{"formula": "SrIn2SnO6", "sg": "R-3, no. 148", "xc": "SevenNet-0 (machine-learned potential)", "atomic volume [Å^3/atom]": 16.0}
{"formula": "PbZn3SSe3", "sg": "Pmm2, no. 25", "case": "+1% strain applied along the [010] axis", "xc": "PBEsol", "atomic volume [Å^3/atom]": 24.7}
{"formula": "Fe6BP2", "sg": "P-62m, no. 189", "case": "ferromagnetic order", "xc": "PBEsol", "atomic volume [Å^3/atom]": 10.3}
{"formula": "CaInSn", "sg": "P63/mmc", "case": "at 0.5 GPa", "xc": "LDA", "remark": "doubtful", "electronic DOS in a window of about ±0.2 eV centered on the Fermi energy [states/eV per atom]": 0.355}